Compound & Space group & System & Method & Remark & Result & measured \\
\hline
CrFeBr6 & - & sheet & PBEsol & not the ground state & ionization potential 6.3 eV & - \\
cubic cadmium fluoride & - & uniaxially strained by -4.5% along [110], zero transverse strain & vdW-DF-C09 & - & effective mass of electrons 0.37 m0 & unstrained CdF2 (Fm-3m): electron mass 0.4 m_e \\
GeSi3O8 & P2/m & -1.2% uniaxial strain along [100] & PBE & - & ΔE vs. the undeformed cell 1.106 meV per atom; uniaxial stress (tension positive) -3.236 GPa & - \\
hexagonal ScBN2 & P-62m & same cell size and shape as AlBN2 & rev-vdW-DF2 & doubtful: the gap is so narrow that the bands may be crossed or inverted & calculated minimum direct energy gap 0.505 eV & - \\
orthorhombic CsCuCl3 (cesium copper trichloride) & C2221 & -1% biaxial strain parallel to (001) & SevenNet-0 (machine-learned potential) & - & ΔE vs. the undeformed cell 0.492 meV per atom; average of the two in-plane principal stresses (tension taken as positive) -0.278 GPa & - \\
fluorite-type tin dioxide & Fm-3m & - & PET-OMat-S (machine-learned potential) & - & softest optical mode frequency at q = 0 (negative if unstable) 284.1 1/cm & - \\
WRuSi & F-43m & - & PBE & - & atomic volume 16 Å3/atom & - \\
zinc-blende germanium carbide & - & - & PBEsol & - & atomic volume 12 Å3/atom & - \\